DFT results

Na2ScFeO4 (space group P2/m) was studied in MACE-MPA-0 (machine-learned potential), where its compression modulus equals 108 GPa.